{"formula": "underdense amorphous InGaZnO4 of density 5.24 g/cm³", "case": "O atom (bonded to 2 In, 1 Ga and 1 Zn; 3.96 Å from the defect) at interstitial H (charge +1; as a hydroxyl; nearest metals Zn at 2.4 Å, In at 2.5 Å, In at 2.7 Å, In at 2.7 Å and Zn at 3.6 Å)", "xc": "r2SCAN", "remark": "not checked against measurements; a learned potential made the glass; without the cell's charged background, about 0.2 eV higher per unit of positive charge; with the core hole its sign may differ", "initial-state O 1s binding-energy shift (relative to its element's mean in the defect-free film) [eV]": 0.94, "initial-state O 1s binding-energy shift (relative to the same atom without the defect) [eV]": 0.18}
{"formula": "a-SiO2 slab with 4.1 surface OH per nm²", "case": "reaction Ru(chd)(CO)3 → Ru(chd)(CO)2* + CO (Ru(chd)(CO)3 = tricarbonyl(1,3-cyclohexadiene)ruthenium) at a full inhibitor layer of bis(dimethylamino)dimethylsilane (bound by SiMe2(NMe2)2 + H* → SiC4H12N* + C2H7N; 2.1 per nm²), less one molecule per cell,, surface cell area 1.45 nm², p = 10 Pa", "xc": "transition-state theory on optB88-vdW//r2SCAN+rVV10", "remark": "not checked against measurements; one patch of a glass that a learned potential made; the reference layer relaxed to a lower form; the slab has a lower form; with estimated vibrations", "log10 of the net rate per site in s⁻¹, ignoring competing reactions (150 °C)": -7.9, "log10 of the net rate per site in s⁻¹, ignoring competing reactions (250 °C)": -6.4, "log10 of the net rate per site in s⁻¹, ignoring competing reactions (350 °C)": -5.4}